First-principles data

crystal, space group, system, functional, remark, result
TiCrO4, Cmmm, "(100) surface, 12.7 Å film", PBEsol, -, N(E) within ~0.2 eV of E_F 0.379 states/eV per atom; spin polarisation in the vicinity of the Fermi level 100 %; largest single-site spin moment (m_max) 1.588 Bohr magnetons
Au1 Cu1 Sb2, -, "thin (10-10)-oriented layer, about 11 Å thick, with In for the outermost Sb", LDA, doubtful, N(E) within ~0.2 eV of E_F 0.392 states/eV per atom
cubic PdSe2(010), -, 6.3 Å film, LDA, -, N(E) within ~0.2 eV of E_F 0.265 states/eV per atom
TiPdSi2, P21/m, "(010) surface, 5.3 Å film", PBEsol, -, N(E) within ~0.2 eV of E_F 0.638 states/eV per atom
Ag3 Sn1, -, "thin (100)-oriented layer, about 7 Å thick", PBE, -, N(E) within ~0.2 eV of E_F 0.324 states/eV per atom
N2 Nb1 Ta1, -, "thin (010)-oriented layer, about 12 Å thick (on the ordered crystal's own axes), with C for the outermost N", LDA, -, N(E) within ~0.2 eV of E_F 0.348 states/eV per atom
Ni3 Ru1, No. 59, -, optB88-vdW, -, N(E) within ~0.2 eV of E_F 1.814 states/eV per atom
Fe1 Mo1 Si2(001), No. 4, 9.4 Å film, r2SCAN, -, N(E) within ~0.2 eV of E_F 0.568 states/eV per atom; spin polarisation in the vicinity of the Fermi level -20.73 %; largest single-site spin moment (m_max) 2.145 Bohr magnetons